Within hybrid DFT (HSE06), a (010) film of IrRhAl4 (roughly 7 angstroms thick, using the ordered phase's crystallographic axes) is found to have a density of states within about 0.2 eV of the Fermi energy of 0.301 states/eV per atom.
A (100) slab of Au6In2Sn (C2/m, No. 12) (d_slab = 6.5 Å) was studied in DFT (PBEsol), where its density of states within about 0.2 eV of the Fermi energy equals 0.407 states/eV per atom.
Within hybrid DFT (HSE06), a (111) slab of PuRh3 (Pm-3m, No. 221) (d_slab = 11.4 Å) is found to have a density of states within about 0.2 eV of the Fermi energy of 0.949 states/eV per atom.
A (001) slab of WRu2 (I4_1/amd, No. 141) (d_slab = 17.6 Å) was studied in DFT (r2SCAN), where its density of states within about 0.2 eV of the Fermi energy equals 0.784 states/eV per atom.
Zr2Ti2CN3 (R3m, No. 160) was studied in MGGAC, where its density of states within about 0.2 eV of the Fermi energy equals 0.327 states/eV per atom.
Within DFT (r2SCAN), a (10-10) slab of Mg3Y3AgZn2 (P-62m, No. 189) (d_slab = 6.5 Å) is found to have a density of states within about 0.2 eV of the Fermi energy of 1.047 states/eV per atom.
A (010) slab of RuCoNi (Pmm2, No. 25) (d_slab = 12.5 Å) was studied in DFT (PBEsol), where its density of states within about 0.2 eV of the Fermi energy equals 1.427 states/eV per atom, its spin polarization around the Fermi energy equals -28.89 % and its largest local spin magnetic moment μ_spin equals 1.619 Bohr magnetons.
Within hybrid DFT (HSE06), LaYNi4Sn2 (P-6m2, No. 187) is found to have a density of states within about 0.2 eV of the Fermi energy of 0.521 states/eV per atom.
A (0001) slab of Cr3N2 (R-3c, No. 167) (d_slab = 4.7 Å) was studied in DFT (PBEsol), where its density of states within about 0.2 eV of the Fermi energy equals 0.749 states/eV per atom.
A (110) film of MgInSnBi (roughly 7 angstroms thick, using the ordered phase's crystallographic axes, outermost indium atoms replaced by cadmium) was studied in DFT (PBEsol), where its density of states within about 0.2 eV of the Fermi energy equals 0.580 states/eV per atom.
Within DFT (PBEsol), a (100) slab of Sr2TaO4 (I4/mmm, No. 139) (d_slab = 10.0 Å) is found to have a density of states within about 0.2 eV of the Fermi energy of 0.383 states/eV per atom.
A (100) slab of HfNb4N5 (I4/m, No. 87) (d_slab = 14.1 Å) was studied in DFT (PBEsol), where its density of states within about 0.2 eV of the Fermi energy equals 0.337 states/eV per atom.
Within HSE06+D3(BJ), a sheet of NiSe (R-3m, No. 166) (1-layer slab) is found to have a density of states within about 0.2 eV of the Fermi energy of 0.515 states/eV per atom.
Within DFT (r2SCAN), the (101) surface of PtAu4Cu5 (P4/mmm) (11.0 Å film) (remark: doubtful) is found to have a density of states within about 0.2 eV of the Fermi energy of 0.378 states/eV per atom.
A (11-20) slab of Ti4RuAlN2 (P-6m2, No. 187) (d_slab = 7.3 Å) was studied in DFT (r2SCAN), where its density of states within about 0.2 eV of the Fermi energy equals 0.656 states/eV per atom.
A (100) slab of Nb3Ru4Cu (I4/mmm, No. 139) (d_slab = 11.0 Å) was studied in HISS, where its density of states within about 0.2 eV of the Fermi energy equals 0.359 states/eV per atom.
Within HISS+SOC, Ir2CoGe4 (C2/m) is found to have a density of states within about 0.2 eV of the Fermi energy of 0.298 states/eV per atom.
Within HSE12s, Zr3Cr2N5 (C2/m) is found to have a density of states within about 0.2 eV of the Fermi energy of 0.248 states/eV per atom, a spin polarization around the Fermi energy of -0.82 % and a largest local spin magnetic moment μ_spin of 2.514 Bohr magnetons.
Within sX-LDA, LaPt (Fm-3m, No. 225) is found to have a density of states within about 0.2 eV of the Fermi energy of 0.475 states/eV per atom and a mean Fermi velocity ⟨vF⟩ of 7.713 10⁵ m/s.
The (010) surface of Pd3AgTe (P21/m) (7.1 Å film) was studied in hybrid DFT (HSE06), where its density of states within about 0.2 eV of the Fermi energy equals 0.314 states/eV per atom.
A (100) film of ordered W0.75Mo0.25C (~7 Å slab cut parallel to the {11-20} planes of the hexagonal parent structure) was studied in hybrid DFT (HSE06) (remark: doubtful), where its density of states within about 0.2 eV of the Fermi energy equals 0.247 states/eV per atom.
A (11-20) slab of MgB (R-3m, No. 166) (d_slab = 9.4 Å) was studied in DFT (PBEsol) (remark: doubtful), where its density of states within about 0.2 eV of the Fermi energy equals 0.338 states/eV per atom.
A (110) slab of HfZrBi (I4mm, No. 107) (d_slab = 7.9 Å) was studied in hybrid DFT (HSE06), where its density of states within about 0.2 eV of the Fermi energy equals 0.827 states/eV per atom.
Within DFT (r2SCAN), WSi (P4/nmm, No. 129) is found to have a density of states within about 0.2 eV of the Fermi energy of 0.229 states/eV per atom and a mean Fermi velocity ⟨vF⟩ of 4.989 10⁵ m/s.
Within hybrid DFT (HSE06), a (100) slab of NpAs2 (P4/nmm, No. 129) (d_slab = 3.9 Å) is found to have a density of states within about 0.2 eV of the Fermi energy of 0.332 states/eV per atom, a spin polarization around the Fermi energy of -28.54 % and a largest local spin magnetic moment μ_spin of 3.337 Bohr magnetons.
The (100) surface of Co3Si (Pmmn) (4.0 Å film) was studied in r²SCAN+rVV10, where its density of states within about 0.2 eV of the Fermi energy equals 0.842 states/eV per atom, its spin polarization around the Fermi energy equals -39.95 % and its largest local spin magnetic moment μ_spin equals 1.919 Bohr magnetons.
Within DFT (PBEsol), a (100) slab of CoAu2Zn5 (I4/mmm, No. 139) (d_slab = 3.9 Å) is found to have a density of states within about 0.2 eV of the Fermi energy of 0.423 states/eV per atom.
Within DFT (r2SCAN), the (010) surface of NbMo4 (Fmmm) (6.7 Å film) is found to have a density of states within about 0.2 eV of the Fermi energy of 0.891 states/eV per atom.
A (100) slab of Ti2Co2Cu (P4/mbm, No. 127) (d_slab = 6.7 Å) was studied in DFT (r2SCAN), where its density of states within about 0.2 eV of the Fermi energy equals 1.008 states/eV per atom.
Within optB86b-vdW, a (0001) slab of Ag3Te (P6_3/mmc, No. 194) (d_slab = 9.5 Å) is found to have a density of states within about 0.2 eV of the Fermi energy of 0.238 states/eV per atom.
Within hybrid DFT (HSE06), a (010) slab of YPtAg (Cmcm, No. 63) (d_slab = 4.8 Å) is found to have a density of states within about 0.2 eV of the Fermi energy of 0.380 states/eV per atom.
A (11-20) slab of BaAgSi (P6_3/mmc, No. 194) (d_slab = 6.6 Å) was studied in DFT (PBEsol), where its density of states within about 0.2 eV of the Fermi energy equals 0.847 states/eV per atom.